[MACE-MPA-0 (machine-learned potential)] Ag2Ba in Cmmm: Debye temperature ΘD from the average sound velocity = 162.2 K
[rVV10] CTe2 in Pbcn, at 1 GPa (remark: without LO-TO splitting): maximum zone-center phonon frequency (no LO-TO splitting) = 1055 cm-1
[PBEsol] Sn3Te4 in C2/m: calculated band gap = 0.00 eV
[HSE06] GdLaGeN2O2 in P3m1: net spin moment = 1.00 μB/atom
[PBEsol] CoTi2Sb in P2_1/m: volume = 16.5 Å³ per atom
[vdW-DF-cx] dihafnium nitride (Hf2N) in I4_1/amd: mean density of states in a window of roughly ±0.2 eV centred on EF = 0.412 states/eV per atom
[r2SCAN+D3(BJ)] V2S5 in P21/m, +0.5% uniaxial strain along [010]: mean density of states in a window of roughly ±0.4 eV centred on EF = 0.179 states/eV per atom
[HSEsol] uranium trialuminide (UAl3) in Pm-3m, +2.25% [001] uniaxial strain (remark: not the ground state; doubtful; without LO-TO splitting): maximum zone-center phonon frequency (no LO-TO splitting) = 281 cm-1
[DD-RSH-CAM] C4H2N4S4 in C2/c, 6 GPa: calculated band gap = 5.06 eV
[PBEsol] CdGeO3 in R-3c, at 10 GPa: cell length a = 5.210 Å, length of lattice vector c = 12.69 Å, theoretical density = 7.785 g/cc, mean nearest-neighbour distance = 1.945 Å, minimum first-shell distance around Ge = 1.891 Å, maximum first-shell Ge–neighbour separation r_max = 1.891 Å; vs expt.: CdGeO3 (diopside type, C2/c) at ambient pressure: density 5.7 g/cm³ (direct density measurement)
[HSE06] Ni2F5 in C2/c: calculated band gap = 0.00 eV
[HSE06] Hg2Cd2MgS5 in R3m: calculated band gap = 1.42 eV